Computed values

V_O + NH complex near the a-SiO<sub>2</sub>/a-InGaZnO<sub>4</sub> interface, 3.3 Å into the amorphous InGaZnO4 from interface 1
functional: r²SCAN
remark: one site in one model; includes a wider rearrangement of the stack; a lower structure may be missing; not checked against measurements
binding energy with respect to the gas-phase NH radical (positive when bound) for E<sub>F</sub> at the conduction band edge of amorphous InGaZnO<sub>4</sub>: 3.12 eV

Pca2₁ ZrO<sub>2</sub> with 9.38% Ce on the cation sites, stress-free, one quasi-random Zr29Ce3O64 cell, uniform polarization reversal through the tetragonal structure
functional: GGA-PBEsol
remark: not checked against measurements
polarisation switching barrier: 25.4 meV per formula unit
energy of the switched state relative to the initial state, with the dopant sites unchanged: 2.7 meV per formula unit
spontaneous polarisation along c, taken as half the switched charge: 49.7 μC/cm2

polar orthorhombic (Pca21) Hf0.5Zr0.5O2 with Y on 3.12% of the cation sites and H on 1.56% of the anion sites, stress-free, one quasi-random Zr16Hf15YO63H cell
functional: r2SCAN+rVV10
remark: not checked against measurements
polycrystalline bulk modulus in the Hill approximation: 218 GPa
Hill-averaged shear modulus: 112 GPa

gaseous OsBr3⁺, triplet, cation of: osmium tribromide
functional: ωB97X-D3(BJ)
zero-point vibrational energy (ZPVE): 0.077 eV

C54 titanium disilicide, substitutional iron impurity at the titanium site
functional: RPBE
remark: not checked against measurements
minimum principal component of the elastic dipole tensor (positive = expansive): -8.1 eV
middle principal value of the elastic dipole tensor P<sub>ij</sub> (positive = expands the crystal): -7.7 eV
largest principal value of the elastic dipole tensor (positive for lattice expansion): -5.9 eV

Au<sub>2</sub>BaSb<sub>2</sub> (#11), r2SCAN structure, axes b < a < c
functional: LAK + Boltzmann transport with a constant mean free path
remark: the same calculation in r2SCAN missed its lab check; without dispersion, so weakly bound layers or chains may lie too far apart; so anisotropic that a polycrystal's value can lie far from the mean
ordinary Hall coefficient R<sub>0</sub> in the weak-field limit at 295 K, averaged over directions (negative for electron-like carriers): 3.30 ×10⁻¹⁰ m³/C

antiparallel-stacked HfSe<sub>2</sub> bilayer (interlayer sliding, AbC AcB → AbC BaC), at +4% biaxial strain, sites lettered from the bottom, anions in capitals
functional: rev-vdW-DF2
remark: not checked against measurements
unit-cell parameter frozen at the single-layer value for the imposed strain: 3.883 angstrom
shift in the vacuum electrostatic potential step, Δ(V<sub>above</sub> − V<sub>below</sub>): -91.6 mV
switchable P_2D (half the absolute change in vertical dipole per area): 0.405 pC/m
2D elastic stiffness constant C<sub>11</sub> of the monolayer: 56.4 N/m
2D elastic stiffness constant C<sub>12</sub> of the monolayer: 5.7 N/m

surface reaction RuCl4(ads) + AlH3(ads) → AlH3Cl(ads) + RuCl3(ads) on Ru(0001)
functional: r2SCAN+rVV10//rev-vdW-DF2
remark: this method puts whole depositions too far uphill
reaction energy at infinite separation of the adsorbed species: -0.34 eV